First-principles data

Within r2SCAN, SnGe2Se2Te in P3m1 is found to have a unit-cell edge length a of 4.108 Å and a c lattice constant of 21.85 Å.